Computed values

## amorphous InGaZnO₄ with one O atom replaced by N, on the oxygen site formerly bound to zinc at 1.97 Å, gallium at 2.01 Å and indium at 2.11 and 2.54 Å
DD-PBE0 results
remark: a learned potential made the glass; not checked against measurements, and a related check on crystals missed; a single hole may be bound too weakly; one site in one model
transition level below conduction band (+1/0): 1.39 eV
transition level below conduction band (0/-1): 1.11 eV
transition level above valence band (+1/0): 2.04 eV
transition level above valence band (0/-1): 2.32 eV